First-principles data

According to PBE, cubic BaHfAl4 [F-43m, cubic] has a DOS near E_F (about ±0.4 eV) of 0.600 states/eV per atom. According to PBE, rhombohedral GdYSb2 [R-3m, rhombohedral] has a DOS near E_F (about ±0.4 eV) of 0.346 states/eV per atom, a spin polarization P close to the Fermi level of -46.82 % and a largest on-site spin moment of 6.958 μB. According to r²SCAN, a Ga atom occupying a Ge lattice site in trigonal GeSi3C3Sn [P3m1, trigonal] (1 out of 4) has a DOS near E_F (about ±0.4 eV) of 0.124 states/eV per atom. At the PBEsol level, δ-hafnium mononitride shows a DOS near E_F (about ±0.4 eV) of 0.285 states/eV per atom. According to LDA, a Si atom occupying a C lattice site in trigonal Hf3CN2 [P-3m1, trigonal] (1 out of 4) has a DOS near E_F (about ±0.4 eV) of 0.278 states/eV per atom. At the r²SCAN level, a neutral H interstitial in monoclinic NbTi3Si3Ge [Pm, monoclinic] (supercell size: 32 atoms) shows a DOS near E_F (about ±0.4 eV) of 0.487 states/eV per atom. According to LDA, a P atom occupying a C lattice site (next to 4 Nb and 2 Ta) in tetragonal Ta2NbC3 [I4/mmm, tetragonal] (1 out of 15) has a DOS near E_F (about ±0.4 eV) of 0.334 states/eV per atom. At the r²SCAN level, As substituting for Si (next to 4 Si and 8 Ti) in Ti4AlSi3 [I4/mmm] (16.7% As) shows a DOS near E_F (about ±0.4 eV) of 0.568 states/eV per atom. According to GFN1-xTB (tight binding), a neutral missing Se atom in trigonal ordered NbS1.5Se0.5 [P3m1, trigonal] (supercell size: 24 atoms) has a DOS near E_F (about ±0.4 eV) of 0.972 states/eV per atom. According to PBE+rVV10L, HfZrC2 [P4/mmm] has a DOS near E_F (about ±0.4 eV) of 0.152 states/eV per atom and a ΔH_mix relative to HfC (Fm-3m) and ZrC (Fm-3m) of 4.057 meV atom⁻¹. According to GFN1-xTB (tight binding), a B atom occupying a C lattice site in tetragonal Si3CGe2 [I-4m2, tetragonal] (1 out of 5) has a DOS near E_F (about ±0.4 eV) of 0.179 states/eV per atom. At the r²SCAN level, pyrite-type iron ditelluride shows a DOS near E_F (about ±0.4 eV) of 0.157 states/eV per atom.